Simulation summary

We ran Boltzmann equation in r2SCAN+rVV10 on iron phosphorus trisulfide (FePS3) [C2/m] and found that its r2SCAN BTE coherent share of κ_lat at room temperature is 7.96 % and its average phonon linewidth-to-frequency ratio at room temperature from the Boltzmann transport equation with r2SCAN is 3.79 %. When GeTe2 [I-42d] is calculated with r2SCAN+rVV10, the largest principal value of the r2SCAN BTE lattice thermal conductivity tensor at room temperature is 1.77 W/(m K). When TeSeO4 [Ima2] is calculated with G0W0@r2SCAN, the calculated difference between the direct and fundamental G0W0 band gaps without excitonic effects is 0.12 eV. When Y2IrO6 [P21/c] is calculated with r2SCAN, the compression modulus is 68 GPa. When Cu2B2Se3S [Pmn21] is calculated with HSEsol, the formation energy per atom is -0.29 eV/atom. We ran PBEsol on Bi12WMo3Te2O36 [P1] and found that its formation energy per atom is -1.53 eV/atom. We ran r2SCAN+U on Tl3MoF6 [R-3] and found that its compression modulus is 31 GPa. When the (110) surface of Ba5In2Se8 [Fmm2] is calculated with r2SCAN, the surface formation energy is 0.34 J m⁻².